CoSn (P6/mmm) was studied in DFT-r2SCAN, where its formation energy from the elements equals 0.05 eV atom⁻¹. Experimentally, CoSn (P6/mmm) has a formation enthalpy of -7 kcal/mol, or -0.15 eV/atom (298 K).